Task: estimate the r2SCAN on r2SCAN+rVV10 geometries result for the adsorbed product of the step O-H* + SiMe3(NMe2) → O-SiMe3* + HNMe2 on MgO(111) (hydroxylated, bridging OH: 13.1 nm⁻²) (coverage 1.09 per nm²) (remark: the product may have lower forms).
Answer: shift of the vacuum level by the adsorbate (relative to the adsorbate-free surface) 0.63 eV

Q: What does r2SCAN on r2SCAN+rVV10 geometries give for the adsorbed product of the step O-H* + Hf(OiPr)4 → O-Hf(OiPr)3* + iPrOH on hydroxylated monoclinic HfO2(-111) surface (2.3 terminal OH/nm², 2.3 bridging OH/nm²) (coverage 0.76 per nm²) (remark: the product may have lower forms)?
A: The shift of the vacuum level by the adsorbate (relative to the adsorbate-free surface) is -0.80 eV.